* Ba2Bi3Sb2 (barium bismuth antimonide) [C2/m]: r2SCAN+rVV10 L* 79, colour parameter a* -1, b* value 2, CIELAB chroma C* 2
* Ni2SrAsP [I4mm]: r²SCAN L* 70, colour parameter a* 6, b* value 14, CIELAB chroma C* 15
* Ni5CuAl4 intermetallic [P4/mmm]: r²SCAN L* 75, colour parameter a* 5, b* value 7, CIELAB chroma C* 8
* RuPt intermetallic [R-3m]: r²SCAN L* 91, colour parameter a* 1, b* value 3, CIELAB chroma C* 4
* LaPd2P2 (lanthanum palladium phosphide) [P4/nmm]: r²SCAN L* 71, colour parameter a* -2, b* value 0.00, CIELAB chroma C* 2
* Mg3Bi intermetallic [I4/mmm]: r²SCAN L* 88, colour parameter a* -4, b* value 4, CIELAB chroma C* 6
* Sr2Mg2Zn15 [R-3m]: r²SCAN L* 89, colour parameter a* -1, b* value 0.00, CIELAB chroma C* 1
* ScZr4S8 (scandium zirconium sulfide) [R-3m]: r²SCAN L* 55, colour parameter a* -4, b* value -19, CIELAB chroma C* 19
* MgZrPdCu intermetallic [F-43m]: r²SCAN L* 72, colour parameter a* 1, b* value 3, CIELAB chroma C* 3
* Al2InRhSc3Ge2 [Amm2]: r²SCAN L* 75, colour parameter a* 0.00, b* value -2, CIELAB chroma C* 2
* HfTiIr intermetallic [Imma]: r²SCAN L* 78, colour parameter a* 4, b* value 3, CIELAB chroma C* 5
* Sc2Co3Zn intermetallic [R-3m]: r²SCAN L* 79, colour parameter a* 1, b* value 1, CIELAB chroma C* 1